Formula	Space group	System	Functional	Remark	Result	experiment
titanium orthosilicate (TiSiO4)	P-42_1m	(1 0 0) face, 8.7 Å slab	r2SCAN+D3(BJ)-ATM	-	calculated min. direct gap 2.538 eV	-
YGaAl6N8	P-42m	neutral N vacancy (next to 3 Al and 1 Y), 32-atom cell, from the pure elements	r2SCAN+D3(BJ)	-	ΔEf 4.94 eV	-
SrMg2Sn4	P-1	Ga_Sn (site 4 of 4), 1-in-16 replacement	r²SCAN	-	ΔE_sub -0.11 eV	-
MgTaPt2	-	(110) slab, approx. thickness 12 Å, Cd instead of the outermost Mg	HSE	-	DOS within ~0.2 eV of EF 0.458 states/eV per atom	-
Mn2ZnC (11-20)	R3m	8.4 Å slab	GGA-PBEsol	-	E_surf 2.33 J m⁻²	-
chalcopyrite zinc silicon diarsenide	-	-	DD-PBE0	-	calculated maximum gap around the Fermi energy 1.526 eV; calculated energy gap between occupied and unoccupied states 1.526 eV	band gap 1.7 eV (chalcopyrite, 298 K)
Ti3IrCo2 (1 0 1)	P4/mmm	8.4 Å slab	GGA-PBEsol	-	magnetization M 0.26 μB per atom	-
Ag2CdSiSe3Te	Cm	Hg_Cd, 1-in-4 replacement	TASK	-	calculated maximum gap around the Fermi energy 1.053 eV; calculated energy gap between occupied and unoccupied states 1.053 eV	-
MoTaAs3	C2/m	-	r²SCAN	-	theoretical density 9.038 g/cm³; avg. NN distance rNN 2.526 angstrom; lattice parameter along the a axis 13.88 angstrom; cell length b 3.312 angstrom; c 10.01 angstrom; β (conventional cell) 126.8 degrees	-
CsAsH2	Cm	neutral As vacancy, 48-atom cell	TPSSh	doubtful: the k-mesh, or the interpolation on it, may be too coarse	calculated maximum gap around the Fermi energy 2.083 eV	-
CaMg4Rh	Pmma	neutral V_Mg (5-fold site), supercell size: 24 atoms, reference: pure elements	optB86b-vdW	doubtful: it includes the strain energy of another functional's geometry	ΔEf 1.49 eV	-
TiNiZnIn	F-43m	-	PET-OMat-S (machine-learned potential)	-	volume per atom 15.4 Å³/atom	-
TaCoNiSi3 (11-20)	R3m	7.7 Å slab	HSE	-	DOS within ~0.2 eV of EF 0.228 states/eV per atom	-
Ag3Cu	P-6m2	-	DFT-LDA	doubtful: it includes the strain energy of another functional's geometry	ΔEf 0.09 eV atom⁻¹	-
Mg2Ga2AlVS6Se2	Cm	-	rSCAN	doubtful: it includes the strain energy of another functional's geometry	ΔEf -1.11 eV atom⁻¹	-
Hf3Zr2Mn (1 0 0)	Cmmm	9.7 Å slab	GGA-PBEsol	-	E_surf 1.72 J m⁻²	-
Ta3WMo2 (1 0 0)	Cmmm	11.5 Å slab	GGA-PBEsol	-	calculated band-gap energy 0.00 eV	-
CoCuSn4	P4/mmm	(101) surface, 10.8 Å film	HSE12s	-	DOS within ~0.2 eV of EF 0.344 states/eV per atom	-
Mg9GaSn2	P4/mmm	In_Sn, 1-in-8 replacement	sX-LDA	-	DOS within ~0.4 eV of EF 0.356 states/eV per atom	-
Ca2PdAu (0 1 0)	P2_1/m	8.9 Å slab	r2SCAN+SOC	-	work function φ 3.01 eV	-
CsLaTe2 (11-20)	R3m	9.3 Å slab	HISS	doubtful: it includes the strain energy of another functional's geometry	E_surf 0.40 J m⁻²	-
HgZn2S3 (1 1 0)	P2_1	3.8 Å slab	GGA-PBEsol	-	E_surf 0.29 J m⁻²	-
ScCoPdAl (1 1 0)	F-43m	4.3 Å slab	mBEEF	doubtful: it includes the strain energy of another functional's geometry	E_surf 1.55 J m⁻²	-
Hf2Nb2TiC5	R3m	neutral V_Hf (site 2 of 2), 40-atom simulation cell	HISS	-	DOS within ~0.4 eV of EF 0.160 states/eV per atom	-